Computed values

## rhombohedral NiS, (112̄0) surface, 14.1 Å thick layer
DFT (r2SCAN) results
mean density of states in a window of roughly ±0.2 eV centred on EF: 0.348 states/eV per atom

## ThIrAl (P-62m), (10-10) surface, 18.5 Å film
SevenNet-0 (machine-learned potential) results
specific surface energy: 1.04 J m⁻²

## Li2MgZrSeS3 (Pm)
DFT-PBEsol results
bulk modulus K: 54 GPa

## Ca₆Al₂O (C2/m, No. 12), V_Al⁰ defect, 36-atom supercell
DFT-PBEsol results
mean density of states in a window of roughly ±0.4 eV centred on EF: 0.686 states/eV per atom

## Cd₆Zn₁₂Se₆AsTe₁₁ (Cm, No. 8)
hybrid DFT (HSE06) results
computed widest band gap in the vicinity of the Fermi level: 1.403 eV
computed ε(lowest unoccupied) − ε(highest occupied): 0.000 eV

## PtCd2Ag2 (Cm)
SOGGA results
mean density of states in a window of roughly ±0.4 eV centred on EF: 0.324 states/eV per atom

## LaRhGe (C2/m), (001) surface, 10.4 Å film
hybrid DFT (HSE06) results
computed bandgap energy: 0.00 eV

## AuCu₂ (I4₁/amd, No. 141), (001) surface, 17.2 Å thick layer
r²SCAN+rVV10+SOC results
remark: doubtful
mean density of states in a window of roughly ±0.2 eV centred on EF: 0.338 states/eV per atom

## MnCo2 (Cmcm), (010) surface, 6.3 Å film
DFT (r2SCAN) results
remark: doubtful: it includes the strain energy of another functional's geometry
specific surface energy: 2.04 J m⁻²

## Pb₂CdTe₃ (Immm, No. 71), (001) surface, 19.9 Å thick layer
PET-OMat-S (machine-learned potential) results
specific surface energy: 0.26 J m⁻²

## Sc₂PdSi₂, (100) slab, ~13 Å thick, indexed on the ordered crystal's axes
rev-vdW-DF2 results
mean density of states in a window of roughly ±0.2 eV centred on EF: 0.640 states/eV per atom

## ordered Si₀.₅Ge₀.₅O₂ (Cmmm, No. 65), Sb_Si defect, site fraction 1/4
WC results
remark: doubtful: it includes the strain energy of another functional's geometry
ΔE_sub: 6.74 eV

## GeSi₃C₃Sn (Pm, No. 6), Sn_Ge⁰ defect, 32-atom supercell
MS2 results
mean density of states in a window of roughly ±0.4 eV centred on EF: 0.106 states/eV per atom

## TiAl (I4₁/amd, No. 141), (001) surface, 10.9 Å thick layer
DFT-PBEsol results
mean density of states in a window of roughly ±0.2 eV centred on EF: 0.805 states/eV per atom

## Au₇Ag₂In₂ (C2/m, No. 12), (110) surface, 12.4 Å thick layer
hybrid DFT (HSE06) results
remark: doubtful: it includes the strain energy of another functional's geometry
specific surface energy: 0.82 J m⁻²

## CdSnSb₂, (110) slab, approximately 14 Å thick, with As on the outermost Sb sites
hybrid DFT (HSE06) results
computed bandgap energy: 0.69 eV

## In₃AlP₃As (R3m, No. 160), V_P⁰ defect (site 5 of 6), 48-atom supercell
rMS-RPBEl results
remark: doubtful: the moment doesn't fit the electron count, so bands are partly filled on this k-mesh
net spin magnetic moment per cell: 0.875 Bohr magnetons
maximum spin magnetic moment on a single atom: 0.107 Bohr magnetons

## HfS₃ (P2₁/m, No. 11), Ru_S defect (site 2 of 3), 4.17% Ru-doped
r²SCAN+rVV10 results
net spin magnetic moment per cell: 2 Bohr magnetons
maximum spin magnetic moment on a single atom: 1.238 Bohr magnetons

## BaAuAgGe₂ (I4̄m2, No. 119), (100) surface, 9.1 Å thick layer
DFT (r2SCAN) results
specific surface energy: 0.78 J m⁻²

## Ga2AlNP2 (Cm), neutral P interstitial, 36-atom cell, from the pure elements
SG4 results
remark: doubtful: it includes the strain energy of another functional's geometry
E_f: -1.92 eV

## Ru₂Al₃ (I4/mmm, No. 139), Ga_Ru defect, site fraction 1/18
OFR2 results
remark: doubtful: it includes the strain energy of another functional's geometry
ΔE_sub: 1.49 eV

## Pd₂AuCu₉ (P4/mmm, No. 123)
DFT (r2SCAN) results
mean density of states in a window of roughly ±0.4 eV centred on EF: 0.281 states/eV per atom

## PbTi₃O₇ (P2₁/m, No. 11), Sc_Ti defect (site 3 of 3), site fraction 1/12
hybrid DFT (HSE06) results
remark: doubtful
net spin magnetic moment per cell: 0.000 Bohr magnetons
maximum spin magnetic moment on a single atom: 0.000 Bohr magnetons

## Al₂Ge₂O₇ (C2/c, No. 15), (001) surface, 13.7 Å thick layer
SCAN results
remark: doubtful: it includes the strain energy of another functional's geometry
specific surface energy: 1.48 J m⁻²

## ordered In₀.₇₅Ga₀.₂₅Sb (C2, No. 5), Sbᵢ⁰ defect, 24-atom supercell
DFT-PBEsol results
remark: doubtful: a label or description may not fit the structure that was computed
mean density of states in a window of roughly ±0.4 eV centred on EF: 0.419 states/eV per atom

## BaPbCl₄ (P4/mmm, No. 123), V_Pb⁰ defect, 24-atom supercell
DFT-PBEsol results
remark: doubtful
net spin magnetic moment per cell: 0.488 Bohr magnetons
maximum spin magnetic moment on a single atom: 0.055 Bohr magnetons

## Y8GeP3Se4 (R-3m), Cl substituting for P, 1 in 6
hybrid DFT (HSE06) results
remark: doubtful: it includes the strain energy of another functional's geometry
ΔE_sub: 1.21 eV

## Ga₄Al₃As₄Sb₃ (P1, No. 1), Sn_As defect (site 3 of 4), site fraction 1/8
r²SCAN+D3(BJ)+SOC results
remark: doubtful: it includes the strain energy of another functional's geometry
ΔE_sub: 1.62 eV

## InGa3Se4 (Pm-3m)
rSCAN results
computed bandgap energy: 0.00 eV

## MoNi₅ (P6̄2m, No. 189), (101̄0) surface, 15.1 Å thick layer
DFT (r2SCAN) results
⟨dNN⟩: 2.450 Å
film thickness (nucleus to nucleus): 13.78 Å
shortest interatomic contact: 2.387 Å

## CoPtNi₃Al₃ (P4mm, No. 99), (110) surface, 4.0 Å thick layer
hybrid DFT (HSE06) results
mean density of states in a window of roughly ±0.2 eV centred on EF: 0.333 states/eV per atom

## Ag3AsS4 (Pmn21), Na substituting for Ag (site 2 of 2), 1 in 12
DFT (LDA) results
remark: doubtful: it includes the strain energy of another functional's geometry
ΔE_sub: -1.69 eV